Calculated properties

We ran non-spin-polarized r²SCAN+rVV10//rev-vdW-DF2 on the reaction CH3CCH* → CH3CC* + H* on NbSi2(10-12) (remark: the same calculation in rev-vdW-DF2 missed its lab check; these minima needn't be the lowest) and found that its forward barrier from the local minimum just before the transition state is 0.956 eV and its reverse barrier from the local minimum just after the transition state is 0.490 eV. When the step from cyclo[C(C)CHCHCHCH]* and O* (initial state) to cyclo[C(C)CCHCHCH]* and OH* (final state) on the Rh(211) facet is calculated with non-spin-polarized r²SCAN+rVV10//rev-vdW-DF2 (remark: the same calculation in rev-vdW-DF2 missed its lab check; these minima needn't be the lowest), the forward barrier from the local minimum just before the transition state is 1.060 eV and the reverse barrier from the local minimum just after the transition state is 0.538 eV. We ran non-spin-polarized r²SCAN+rVV10//rev-vdW-DF2 in VASP on the reaction NH2NH* → NH2N* + H* on Mo(321) (remark: the same calculation in rev-vdW-DF2 missed its lab check; these minima needn't be the lowest) and found that its forward barrier from the local minimum just before the transition state is 0.796 eV and its reverse barrier from the local minimum just after the transition state is 0.995 eV. We ran non-spin-polarized r²SCAN+rVV10//rev-vdW-DF2 on the reaction CHNH* → CNH* + H* on δ-Ni2Si(100) (remark: the same calculation in rev-vdW-DF2 missed its lab check; these minima needn't be the lowest) and found that its forward barrier from the local minimum just before the transition state is 0.055 eV and its reverse barrier from the local minimum just after the transition state is 0.374 eV. When the reaction CH3C(CH2)CHC(CH3)CH2O* + O* → CH3C(CH)CHC(CH3)CH2O* + OH* on Ru(10-11) is calculated with non-spin-polarized r²SCAN+rVV10//rev-vdW-DF2 (remark: the same calculation in rev-vdW-DF2 missed its lab check; these minima needn't be the lowest), the forward barrier from the local minimum just before the transition state is 1.468 eV and the reverse barrier from the local minimum just after the transition state is 1.054 eV. When the reaction Al(CH3)2Br* → Al(CH3)2* + Br* on Al3Ta(110) is calculated with non-spin-polarized r²SCAN+rVV10//rev-vdW-DF2 in VASP (remark: the same calculation in rev-vdW-DF2 missed its lab check; these minima needn't be the lowest), the forward barrier from the local minimum just before the transition state is 0.130 eV and the reverse barrier from the local minimum just after the transition state is 0.062 eV. When the reaction cyclo[CH(SiCl2)CHCHCHCH]* → cyclo[CH(SiCl)CHCHCHCH]* + Cl* on CsCl-type RuSi(110) is calculated with non-spin-polarized r²SCAN+rVV10//rev-vdW-DF2 in VASP (remark: the same calculation in rev-vdW-DF2 missed its lab check; these minima needn't be the lowest), the forward barrier from the local minimum just before the transition state is 0.718 eV and the reverse barrier from the local minimum just after the transition state is 0.143 eV. When the dissociation of adsorbed Al(CH3)2F to adsorbed Al(CH3)F and CH3 on IrAl(110) is calculated with non-spin-polarized r²SCAN+rVV10//rev-vdW-DF2 (remark: the same calculation in rev-vdW-DF2 missed its lab check; these minima needn't be the lowest), the forward barrier from the local minimum just before the transition state is 0.185 eV and the reverse barrier from the local minimum just after the transition state is 0.297 eV. We ran non-spin-polarized r²SCAN+rVV10//rev-vdW-DF2 on the reaction CHC* → CH* + C* on γ-TiAl(110) (remark: the same calculation in rev-vdW-DF2 missed its lab check; these minima needn't be the lowest) and found that its forward barrier from the local minimum just before the transition state is 0.983 eV and its reverse barrier from the local minimum just after the transition state is 1.126 eV. We ran non-spin-polarized r²SCAN+rVV10//rev-vdW-DF2 in VASP on the surface reaction CH2CCH2_ads → CH2CCH_ads + H_ads on single-crystal Ir(211) (remark: the same calculation in rev-vdW-DF2 missed its lab check; these minima needn't be the lowest) and found that its forward barrier from the local minimum just before the transition state is -0.001 eV and its reverse barrier from the local minimum just after the transition state is 1.026 eV. When the dissociation of adsorbed CH2OH to adsorbed CH2 and OH on PtSi(011) is calculated with non-spin-polarized r²SCAN+rVV10//rev-vdW-DF2 in VASP (remark: the same calculation in rev-vdW-DF2 missed its lab check; these minima needn't be the lowest), the forward barrier from the local minimum just before the transition state is 0.615 eV and the reverse barrier from the local minimum just after the transition state is 1.538 eV. When the surface reaction CH3CHCH_ads → CH2CHCH_ads + H_ads on single-crystal Cu(111) is calculated with non-spin-polarized r²SCAN+rVV10//rev-vdW-DF2 in VASP (remark: the same calculation in rev-vdW-DF2 missed its lab check; these minima needn't be the lowest), the forward barrier from the local minimum just before the transition state is 0.981 eV and the reverse barrier from the local minimum just after the transition state is 0.679 eV.